MnFe2Si in Fm-3m, +3.6% shear strain between [110] and [001]; r²SCAN (remark: without LO-TO splitting); ω$_{max}$(Γ): 379 1/cm
In$_2$GaN$_3$ in P$\bar{3}$m1, No. 164, +1.5% axial strain in the [0001] direction; DFT-LDA; calculated minimum direct band gap: 0.789 eV